| compound | system | functional | remark | initial-state In 1s binding-energy shift (relative to its element's mean in the defect-free film) [eV] | initial-state In 1s binding-energy shift (relative to the same atom without the defect) [eV] |
|---|---|---|---|---|---|
| InGaZnO4 in the amorphous state | In atom (bonded to 5 O; 3.79 Å from the defect) at an O vacancy holding two H (charge 0; as one H on metal and a hydroxyl; the missing O was bonded to 3 In; nearest metals In at 2.0 Å, In at 2.1 Å, In at 2.3 Å, Zn at 3.0 Å and Zn at 3.2 Å) | r²SCAN | not checked against measurements; a learned potential made the glass; it may ionize in a larger cell; includes a lasting rearrangement of the glass; with the core hole its sign may differ | 0.18 | 0.11 |